Simulation summary

DFT (r2SCAN) run on IrRh [Pmmm, no. 47], uniaxial [001] strain of -1.5% finished: maximum first-shell bond length around rhodium = 2.711 angstrom, average lateral strain = 0.352 %